Computed values

scalar-relativistic r2SCAN run on two-atom system of uncharged Ni and Ba in free space, lowest electronic state found finished: ΔE from the lowest to the next-lowest electronic configuration found at R = 0.4 Å = 0.66 eV, ΔE from the lowest to the next-lowest electronic configuration found at R = 0.45 Å = 0.42 eV, ΔE from the lowest to the next-lowest electronic configuration found at R = 0.5 Å = 0.97 eV, ΔE from the lowest to the next-lowest electronic configuration found at R = 0.6 Å = 0.61 eV, ΔE from the lowest to the next-lowest electronic configuration found at R = 0.7 Å = 0.19 eV, ΔE from the lowest to the next-lowest electronic configuration found at R = 0.8 Å = 0.49 eV
scalar-relativistic r2SCAN run on an isolated pair of neutral C and Mo atoms, lowest electronic state found finished: ΔE from the lowest to the next-lowest electronic configuration found at R = 0.3 Å = 0.27 eV, ΔE from the lowest to the next-lowest electronic configuration found at R = 0.35 Å = 0.39 eV, ΔE from the lowest to the next-lowest electronic configuration found at R = 0.4 Å = 0.53 eV, ΔE from the lowest to the next-lowest electronic configuration found at R = 0.45 Å = 0.56 eV, ΔE from the lowest to the next-lowest electronic configuration found at R = 0.5 Å = 0.49 eV, ΔE from the lowest to the next-lowest electronic configuration found at R = 0.6 Å = 0.19 eV
scalar-relativistic r2SCAN run on two-atom system of uncharged O and Re in free space, lowest electronic state found finished: ΔE from the lowest to the next-lowest electronic configuration found at R = 0.9 Å = 0.85 eV, ΔE from the lowest to the next-lowest electronic configuration found at R = 1 Å = 0.03 eV, ΔE from the lowest to the next-lowest electronic configuration found at R = 1.1 Å = 0.64 eV, ΔE from the lowest to the next-lowest electronic configuration found at R = 1.4 Å = 0.91 eV, ΔE from the lowest to the next-lowest electronic configuration found at R = 1.5 Å = 0.44 eV
scalar-relativistic r2SCAN run on two-atom system of uncharged Se and Bi in free space, lowest electronic state found finished: ΔE from the lowest to the next-lowest electronic configuration found at R = 0.35 Å = 0.55 eV, ΔE from the lowest to the next-lowest electronic configuration found at R = 0.4 Å = 0.29 eV, ΔE from the lowest to the next-lowest electronic configuration found at R = 0.5 Å = 0.19 eV, ΔE from the lowest to the next-lowest electronic configuration found at R = 0.6 Å = 0.09 eV, ΔE from the lowest to the next-lowest electronic configuration found at R = 0.7 Å = 0.14 eV, ΔE from the lowest to the next-lowest electronic configuration found at R = 0.8 Å = 0.30 eV
scalar-relativistic r2SCAN run on two-atom system of uncharged Cu and W in free space, lowest electronic state found finished: ΔE from the lowest to the next-lowest electronic configuration found at R = 0.35 Å = 0.08 eV, ΔE from the lowest to the next-lowest electronic configuration found at R = 0.4 Å = 0.99 eV, ΔE from the lowest to the next-lowest electronic configuration found at R = 0.45 Å = 0.72 eV, ΔE from the lowest to the next-lowest electronic configuration found at R = 0.7 Å = 0.44 eV, ΔE from the lowest to the next-lowest electronic configuration found at R = 0.8 Å = 0.85 eV, ΔE from the lowest to the next-lowest electronic configuration found at R = 0.9 Å = 0.52 eV
scalar-relativistic r2SCAN run on an isolated pair of neutral K and Pb atoms, lowest electronic state found finished: ΔE from the lowest to the next-lowest electronic configuration found at R = 2.2 Å = 0.18 eV, ΔE from the lowest to the next-lowest electronic configuration found at R = 2.4 Å = 0.65 eV
scalar-relativistic r2SCAN run on two-atom system of uncharged Ag and Sb in free space, lowest electronic state found finished: ΔE from the lowest to the next-lowest electronic configuration found at R = 1.5 Å = 0.88 eV
scalar-relativistic r2SCAN run on an isolated pair of neutral Rh and Hf atoms, lowest electronic state found finished: ΔE from the lowest to the next-lowest electronic configuration found at R = 0.9 Å = 0.05 eV, ΔE from the lowest to the next-lowest electronic configuration found at R = 1 Å = 0.30 eV, ΔE from the lowest to the next-lowest electronic configuration found at R = 1.1 Å = 0.33 eV, ΔE from the lowest to the next-lowest electronic configuration found at R = 1.2 Å = 0.15 eV, ΔE from the lowest to the next-lowest electronic configuration found at R = 1.3 Å = 0.07 eV, ΔE from the lowest to the next-lowest electronic configuration found at R = 1.4 Å = 0.31 eV
scalar-relativistic r2SCAN run on two-atom system of uncharged S and Ru in free space, lowest electronic state found finished: ΔE from the lowest to the next-lowest electronic configuration found at R = 0.25 Å = 0.07 eV, ΔE from the lowest to the next-lowest electronic configuration found at R = 0.3 Å = 0.09 eV, ΔE from the lowest to the next-lowest electronic configuration found at R = 0.35 Å = 0.50 eV, ΔE from the lowest to the next-lowest electronic configuration found at R = 0.4 Å = 0.88 eV, ΔE from the lowest to the next-lowest electronic configuration found at R = 0.45 Å = 0.50 eV, ΔE from the lowest to the next-lowest electronic configuration found at R = 0.5 Å = 0.42 eV
scalar-relativistic r2SCAN run on two-atom system of uncharged He and Ca in free space, lowest electronic state found finished: ΔE from the lowest to the next-lowest electronic configuration found at R = 0.05 Å = 0.05 eV, ΔE from the lowest to the next-lowest electronic configuration found at R = 0.07 Å = 0.16 eV, ΔE from the lowest to the next-lowest electronic configuration found at R = 0.1 Å = 0.04 eV, ΔE from the lowest to the next-lowest electronic configuration found at R = 0.125 Å = 0.38 eV, ΔE from the lowest to the next-lowest electronic configuration found at R = 0.15 Å = 0.21 eV, ΔE from the lowest to the next-lowest electronic configuration found at R = 0.2 Å = 0.59 eV
scalar-relativistic r2SCAN run on two-atom system of uncharged He and Mn in free space, lowest electronic state found finished: ΔE from the lowest to the next-lowest electronic configuration found at R = 0.4 Å = 0.18 eV, ΔE from the lowest to the next-lowest electronic configuration found at R = 0.45 Å = 0.09 eV, ΔE from the lowest to the next-lowest electronic configuration found at R = 0.5 Å = 0.04 eV, ΔE from the lowest to the next-lowest electronic configuration found at R = 0.6 Å = 0.02 eV, ΔE from the lowest to the next-lowest electronic configuration found at R = 0.7 Å = 0.08 eV, ΔE from the lowest to the next-lowest electronic configuration found at R = 0.8 Å = 0.24 eV
scalar-relativistic r2SCAN run on two-atom system of uncharged Fe and Rb in free space, lowest electronic state found finished: ΔE from the lowest to the next-lowest electronic configuration found at R = 2.2 Å = 0.18 eV, ΔE from the lowest to the next-lowest electronic configuration found at R = 2.4 Å = 0.12 eV, ΔE from the lowest to the next-lowest electronic configuration found at R = 2.6 Å = 0.07 eV
scalar-relativistic r2SCAN run on an isolated pair of neutral Ne and Ba atoms, lowest electronic state found finished: ΔE from the lowest to the next-lowest electronic configuration found at R = 2.8 Å = 0.46 eV, ΔE from the lowest to the next-lowest electronic configuration found at R = 3 Å = 0.46 eV, ΔE from the lowest to the next-lowest electronic configuration found at R = 3.25 Å = 0.45 eV, ΔE from the lowest to the next-lowest electronic configuration found at R = 3.5 Å = 0.46 eV
scalar-relativistic r2SCAN run on an isolated pair of neutral Pd and Os atoms, lowest electronic state found finished: ΔE from the lowest to the next-lowest electronic configuration found at R = 0.4 Å = 0.48 eV, ΔE from the lowest to the next-lowest electronic configuration found at R = 0.45 Å = 0.31 eV, ΔE from the lowest to the next-lowest electronic configuration found at R = 0.5 Å = 0.18 eV, ΔE from the lowest to the next-lowest electronic configuration found at R = 0.6 Å = 0.85 eV, ΔE from the lowest to the next-lowest electronic configuration found at R = 0.7 Å = 0.14 eV, ΔE from the lowest to the next-lowest electronic configuration found at R = 0.8 Å = 0.57 eV
scalar-relativistic r2SCAN run on two-atom system of uncharged Mg and La in free space, lowest electronic state found finished: ΔE from the lowest to the next-lowest electronic configuration found at R = 0.7 Å = 0.08 eV, ΔE from the lowest to the next-lowest electronic configuration found at R = 0.8 Å = 0.55 eV, ΔE from the lowest to the next-lowest electronic configuration found at R = 0.9 Å = 0.67 eV, ΔE from the lowest to the next-lowest electronic configuration found at R = 1 Å = 0.55 eV, ΔE from the lowest to the next-lowest electronic configuration found at R = 1.1 Å = 0.29 eV, ΔE from the lowest to the next-lowest electronic configuration found at R = 1.2 Å = 0.06 eV
scalar-relativistic r2SCAN run on two-atom system of uncharged F and Sn in free space, lowest electronic state found finished: ΔE from the lowest to the next-lowest electronic configuration found at R = 0.4 Å = 0.16 eV, ΔE from the lowest to the next-lowest electronic configuration found at R = 0.45 Å = 0.58 eV, ΔE from the lowest to the next-lowest electronic configuration found at R = 0.5 Å = 0.01 eV, ΔE from the lowest to the next-lowest electronic configuration found at R = 0.6 Å = 0.44 eV, ΔE from the lowest to the next-lowest electronic configuration found at R = 0.7 Å = 0.73 eV, ΔE from the lowest to the next-lowest electronic configuration found at R = 0.8 Å = 0.60 eV